Calculated properties

EAM (force field) run on Fe2Ni3Pd4 [C2/m] (remark: without LO-TO splitting) finished: highest optical phonon frequency at Γ = 243 cm-1
rev-vdW-DF2 run on rhombohedral ZnAs2Te [R3m, No. 160] finished: cell volume per atom = 25.4 Å³ per atom
PET-OMat-S (machine-learned potential) run on NbWCo6 [P-3m1] finished: Hill-averaged shear modulus GH = 124.0 GPa, E_VRH = 316.7 GPa, elastic modulus C11 = 419.8 GPa, elastic modulus C12 = 168.1 GPa, elastic modulus C13 = 128.1 GPa, elastic modulus C33 = 440.4 GPa
r²SCAN run on hexagonal U2Ni3Al [P63/mmc, No. 194] finished: magnetic moment per atom = 0.55 μ_B/atom
PBEsol run on cubic CuCr4AlSe8 [F-43m, No. 216], uniaxial [110] strain of +2% finished: cell volume per atom = 20.0 Å³ per atom
r²SCAN run on hexagonal InGeP [P63mc, No. 186], -3% biaxial strain parallel to (11-20) finished: average DOS within approximately ±0.2 eV of the Fermi level = 0.354 states/eV per atom
PET-MAD-S 1.6 (machine-learned potential) run on orthorhombic ZrAuAl [Imma, No. 74] finished: formation energy per atom = -0.63 eV per atom
PET-OMat-S (machine-learned potential) run on orthorhombic Ba2MnSe4 [Fmmm, No. 69], uniaxial [100] strain of -3% (remark: not the ground state) finished: E_strained − E_unstrained = 4.347 meV per atom, uniaxial tensile stress (negative in compression) = -1.666 GPa